{"formula": "hydrogen at an interstitial site near the junction of monoclinic-phase HfO₂(001) and amorphous SiO₂", "case": "depth of 0.2 Å in amorphous SiO₂ from interface 2, 1 O neighbor(s) in charge state +2, 1 Hf and 1 Si neighbor(s) in charge state -1", "xc": "HSE", "remark": "one site in one model; this method missed its lab check", "isotropic O-17 hyperfine coupling of the atom with the most spin (charge state +2) [MHz]": -36.9}